DFT results

formula; method; remark; thermochemical threshold energy at 0 K [eV]
gas-phase ion-pair formation e⁻ + ZnHEt → ZnEt⁺ + H⁻ + e⁻; CCSD(T)//ωB97X-D3(BJ); not checked against measurements; 9.58